LDA gives a nanosheet of alpha-tin monoxide (3L) a theoretical smallest direct gap of 1.733 eV. Experiment gives bulk SnO (P4/nmm) a smallest direct gap of 2.27 eV.
PBE+D3(BJ) predicts that the point defect Cr(Mo) (site 1 of 3) in WMo3S5Se3 in Cm (on 1 of 6 sublattice sites) (remark: doubtful) has a substitution energy of 0.73 eV.
LDA predicts that the (11-20) surface of akimotoite (MgSiO3) in R-3 (9.4 Å film) has a surface energy of 1.77 J/m².
GGA-PBEsol predicts that a neutral S interstitial in galena (PbS) in Fm-3m (32-atom cell) has a largest shift of a host atom of 0.958 Å.
PET-OMat-S (machine-learned potential) gives PdPt3Hg2Te6 in P-3m1 a formation energy of -0.37 eV per atom.
r²SCAN predicts that Hf2ZrTi2N5 in C2/m has a lattice constant a of 9.903 Å, a lattice constant b of 4.447 Å and a lattice constant c of 7.006 Å.
PET-OMAD-S (machine-learned potential) gives MoAl12 in Im-3 a formation energy of -0.10 eV per atom.
GGA-PBEsol predicts that N substituting for O (site 5 of 5) in TiSiO4 in C2 (4.17% N) has a lattice constant a of 5.611 Å, a lattice constant b of 9.682 Å, a lattice constant c of 9.088 Å, a mean distance from the doped site to its 2 nearest neighbours of 1.786 Å and a change in volume per atom of 0.361 %.
GGA-PBE gives the neutral point defect Va(Mg) (site 3 of 8) in MgS (magnesium sulfide) in P3m1 (64-atom simulation cell) a theoretical widest gap near the Fermi level of 2.629 eV and a theoretical gap between filled and empty levels of 0.260 eV.
GGA-PBE gives YAlF6 in P4/mmm (remark: doubtful: it includes the strain energy of another functional's geometry) an energy of mixing from YF3 and AlF3 in the Pm-3m structure of 56.15 meV/atom.
r2SCAN+SOC gives cubic niobium carbide a bulk modulus of 312 GPa. In the lab, NbC (Fm-3m) shows a bulk modulus of 307 GPa (initial value from lattice parameter compression, shock-based marker pressure scale, high-pressure X-ray diffraction).
GGA-PBEsol gives the ordered Sc0.5In0.5N (11-20) surface in P3m1 (5.3-Å-thick slab) an ionization energy of 4.48 eV.
GGA-PBEsol gives the ordered ZnS0.5Se0.5 (11-20) surface in P3m1 (3.9-Å-thick slab) an ionization energy of 6.14 eV.
PET-MAD-S 1.6 (machine-learned potential) predicts that Cd2ZnTe3 in I-4m2 has a formation energy of -0.58 eV per atom.
GGA-PBEsol gives the neutral point defect O(i) in cubic antiperovskite Na3OCl (40-atom simulation cell) a net spin moment of the cell of 1.999 μB and a largest spin moment on one atom of 0.856 μB.
SevenNet-0 (machine-learned potential) gives Ge2Sb2Se2Te3 in Cm a formation energy of -0.15 eV per atom.